Calculated properties

## Na5Li3 in Im-3m
HSE06 results
density of states within about 0.4 eV of the Fermi energy: 0.421 states/eV per atom

## C7Nb2Ta5 in R-3m, no. 166, substitutional B impurity at the C site (BC) (site 2 of 4), 14.3% B doping
r²SCAN+SOC results
density of states within about 0.4 eV of the Fermi energy: 0.314 states/eV per atom

## ZnAl5S8 in F-43m, P substituting for S (next to 3 Al and 1 Zn), 1 in 32
HSE03 results
density of states within about 0.4 eV of the Fermi energy: 0.139 states/eV per atom

## 6H-BaFeO3 in P63/mmc, no. 194, substitutional As impurity at the Fe site (AsFe) (site 2 of 2), substituted fraction x = 1/6
optB88-vdW results
density of states within about 0.4 eV of the Fermi energy: 0.218 states/eV per atom
near-EF spin polarization: -86.73 %
total spin magnetic moment of the cell: 17 μ_B
highest spin magnetic moment among all atomic sites: 3.724 μ_B

## CN4Ta3V2 in P-6m2, no. 187
rMS-RPBEl results
density of states within about 0.4 eV of the Fermi energy: 0.404 states/eV per atom

## Nb2SnTi in P42/mmc, no. 131, neutral Sn vacancy (VSn), 32 atoms/cell
PBEsol results
remark: doubtful: the average over energy may be far from the value at the Fermi level itself, and can even change the other way
density of states within about 0.4 eV of the Fermi energy: 1.297 states/eV per atom

## Ca2Al7Ga in C222
LDA results
density of states within about 0.4 eV of the Fermi energy: 0.335 states/eV per atom

## Ti3Ta2NbRu6 in I4mm, neutral Ti-on-Ru antisite (site 2 of 3), 24-atom cell
HSE06 results
density of states within about 0.4 eV of the Fermi energy: 0.346 states/eV per atom